DFT results

Crystal	Symmetry	System	Functional	Isotropic HFCC for ¹³C [MHz]	¹³C anisotropic hyperfine parameter b (A∥ = a + 2b) [MHz]	Site spin magnetisation (Voronoi-cell integration) [electrons]
4H-SiC	P63mc	Al on Si's site next to B on Si's site, 4H polytype, charge -1, spin 1/2, on the hexagonal site of Si and the quasi-cubic site of Si, about Cs symmetry, nucleus: C with 1 B at 1.60 Å, 2 Si at 1.86 to 1.87 Å and 1 Al at 2.02 Å, 3.19 Å from the atom with the most spin	PBEsol on HSE06 geometries	11.9	6.75	0.068